Computed values

- non-crystalline Ga-Zn oxide of metal composition Ga:Zn = 1:5, Ga atom (bonded to 5 O; to 4 O without the defect; 3.79 Å from the defect) at an O vacancy (charge 0; the missing O was bonded to 1 Ga and 3 Zn; nearest metals Zn at 1.6 Å, Ga at 1.6 Å, Zn at 2.4 Å, Zn at 2.4 Å and Ga at 3.2 Å): r²SCAN (remark: such values missed their lab check; a learned potential made the glass) ⁷¹Ga C_Q 7.8 MHz, asymmetry parameter of the nuclear quadrupole interaction 0.56
- bare monoclinic HfO2(-111), band of the C-H stretch of CH3 bonded to N (the lower in wavenumber of 2 such; one mode per cell) at the reacting site after the step SiMe2(NMe2)2 → SiMe2(NMe2)* + NMe2*, 1.3 nm² cell: rev-vdW-DF2 (remark: such values missed their lab check in r2SCAN+rVV10; the product may have lower forms) harmonic vibrational frequency 2994 cm⁻¹
- Hf on In's site near the interface of amorphous HfO2 on amorphous In3GaZn2O8, 1.5 Å into the amorphous In3GaZn2O8 from interface 1, at a site bonded to 5 O, Fermi level at the VBM of amorphous In3GaZn2O8, against hcp Hf and tetragonal In: HISS (remark: one site in one model; a hybrid's energy for a metal is a doubtful reference; not checked against measurements) ΔE$_{f}$, charge state +1 -8.32 eV
- non-crystalline In-Ga oxide of metal composition In:Ga = 2:1, In atom (bonded to 4 O; to 5 O without the defect; 2.23 Å from the defect) at an O vacancy with one H 4.3 Å away (charge -1; as H on metal; the missing O was bonded to 2 In and 1 Ga; the metals nearest to the vacant site are In at 1.8 Å, In at 2.0 Å, In at 2.2 Å, In at 2.3 Å and In at 3.8 Å): r²SCAN (remark: not checked against measurements; a learned potential made the glass; it may ionize in a larger cell; metals trap two of the electrons, and in HSE06 such forms are almost never as stable as charge +1; without the cell's charged background, about 0.2 eV higher per unit of positive charge; with the core hole its sign may differ) initial-state In 1s core-level binding energy shift relative to the In average in the defect-free film 0.29 eV, initial-state contribution to the In 1s binding energy shift, referenced to the same atom with no defect present 0.25 eV
- clean amorphous Al$_{2}$O$_{3}$, C atom (in C2H5; bonded to 2 H and C, and to Al of the surface) of reacted ZnEt2 (split into C2H5Zn (on O) and C2H5 (on Al)), adsorbed at a surface density of 0.90 × 10¹⁴ per cm²: r2SCAN ΔSCF on r2SCAN+rVV10 geometries (remark: its lab check passed, but had no case like this; one small patch, and a learned potential made the glass; other products may be lower) C 1s BE (vs. E$_{vac}$ of the adsorbate-free surface, one-point calibration to experiment) 288.95 eV
- insertion RhH(CO)$_{4}$(g) + SiF$_{2}$(g) → Rh(SiHF$_{2}$)(CO)$_{4}$(g): ωB97M-V//ωB97X-D3(BJ) (remark: this method missed its lab check on activation energies) singlet TS enthalpy relative to isolated reactants (T = 298 K) 101.8 kJ mol⁻¹
- α-cristobalite SiO2(101) with 4.9 single silanols per nm², reaction O-AsCl2* + H2O → O-AsCl(OH)* + HCl (co-reactant's ligand exchange; following O-H* + AsCl3 → O-AsCl2* + HCl; the grafted As is bonded to one O of the surface), 1.63 nm² cell: HSE06-D3(BJ)//r2SCAN+rVV10 with a ωB97M-V cluster correction (remark: r2SCAN+rVV10 missed its lab check on barriers; a higher saddle may lie on the way) reaction barrier with respect to the adsorbed initial state 1.03 eV, ΔE$_{TS}$ (vs. separated reactants) 0.26 eV, back-reaction barrier from the surface-bound products 0.39 eV, maximum rise in energy from any state to a later one on the full reaction and desorption profile 1.03 eV
- HF attack on an In(OH)$_{2}$(H$_{2}$O)-AsH$_{2}$ cluster representing InAs with In–As bond rupture in aqueous medium, 2 additional explicit waters, etchant concentration 1 mol/L, via initial coordination of the entering group to the metal: LC-ωPBE-D3(BJ)/SMD//B3LYP-D4 (remark: this method missed its lab check; the metal has fewer neighbors than in many solids, so may react far more easily than its film; the metal may hold too few waters; ωB97M-V's barriers on metals are below measured ones) ΔG‡(25 °C, largest rise from reactants or any earlier minimum) 84.1 kJ mol⁻¹, log10 of the reaction rate per bond in 1/s from the Eyring equation at 25 °C with 1 M etchant -1.9
- pristine RuAl(110), ordered monolayer of the thiol C11H25NS (R-SH → RS* + ½ H2, R = 11-aminoundecyl), surface density 3.99 molecules per nm², 1 in each cell: rev-vdW-DF2 (remark: this kind of calculation missed its lab check; r2SCAN+rVV10's magnetism here may be an artefact; such changes were mostly too negative) work function change upon coating -0.44 eV
- non-crystalline In-Ga oxide of metal composition In:Ga = 1:5, O atom (bonded to 3 Ga at 1.85 to 1.90 Å), non-defective cell, melt-quench realization 8: r²SCAN (remark: such values missed their lab check; a learned potential made the glass) electric quadrupole coupling constant C_Q of the O-17 nucleus 5.33 MHz, asymmetry parameter of the nuclear quadrupole interaction 0.55
- (111)-oriented bixbyite Sc$_{2}$O$_{3}$ with a clean surface, reaction Sc* + CH3COOH(g) → Sc(CH3COO)* + H* (on O) at a top Sc atom (originally bonded to 5 O), surface area of 1.67 nm² per cell: r2SCAN+rVV10 (remark: not checked against measurements; a state may be metastable) reaction energy of the ligand's uptake -2.39 eV
- Si atom occupying an Pd site in amorphous Pd$_{80}$Si$_{20}$, mean across local environments, one per site: RPBE on r2SCAN geometries (remark: not checked against measurements; a learned potential made the glass; some hops differ from the host atom's; only 2 sites gave a value; sites were chosen for an easy hop of the host's atom) binding energy of the solute–V_Pd pair at neighbouring sites (positive = bound) 0.40 eV
- saturated AlN(10-10) with one Al–NH$_{2}$ bond per topmost Al and one N–H bond per topmost N, band of the antisymmetric N-H stretch of hydrogen-bonded NH2 bonded to Al and Hf (one mode per cell) at the reacting site after the step N-H* + N-Hf(NH2)3* → (N)2Hf(NH2)2* + NH3 (earlier: HfCl4 binds at N-H and loses Cl as HCl, then NH3 replaces the grafted group's Cl with NH2, releasing HCl (three times)), in-plane cell area of 0.9 nm²: GGA-PBEsol (remark: the product may have lower forms) harmonic vibrational frequency 3256 cm⁻¹
- non-crystalline In-Zn oxide of metal composition In:Zn = 2:1, O atom (bonded to 3 In; 3.53 Å from the defect) at interstitial H (charge -1; as a hydroxyl; nearest metals In at 2.4 Å, In at 2.7 Å, In at 2.7 Å, In at 3.3 Å and In at 3.4 Å): LAK on r2SCAN geometries (remark: such values missed their lab check; a learned potential made the glass; it may ionize in a larger cell; metals trap two of the electrons, and in HSE06 such forms are almost never as stable as charge +1) electric quadrupole coupling constant C_Q of the O-17 nucleus 3.84 MHz
- polar orthorhombic (Pca21) HfO2 with Nd on 6.25% of the cation sites and compensating vacancies on 1.56% of the O sites, (111) film at 0% biaxial strain, one quasi-random Hf30Nd2O63 cell, uniform polarization reversal with the polar and spacer layers swapping roles: DFT-LDA (remark: not checked against measurements) polarisation switching barrier 60.8 meV per formula unit, energy difference between the reversed and initial states at fixed dopant positions 24.4 meV per formula unit, switched charge density along c divided by two (P$_{s}$) 50.6 μC/cm²
- In-Ga-Zn oxide (amorphous, 10:1:1 metal atomic ratio), In atom (with a share of the trapped electrons; neighbours O at 2.06, 2.21, 2.22, 2.24 and 2.29 Å; nearest metal In at 3.03 Å; 2.75 Å from the defect) at interstitial H (charge -1; as a hydroxyl; nearest metals Zn at 2.5 Å, In at 2.6 Å, In at 2.8 Å, In at 2.9 Å and In at 3.3 Å): r²SCAN (remark: a learned potential made the glass; it may ionize in a larger cell; metals trap two of the electrons, and in HSE06 such forms are almost never as stable as charge +1) increase in s-electron count within the atomic sphere relative to the same atom without the defect 0.05